Formula & Symmetry & Method & Remark & Enthalpy of mixing ΔH_mix from the Fm-3m end members InSe and AlSe [meV/atom] \\
\hline
aluminum indium selenide AlIn3Se4 & Pm-3m & DFT (PBEsol) & doubtful: the cell and its end members may not have kept one structure & 35.21 \\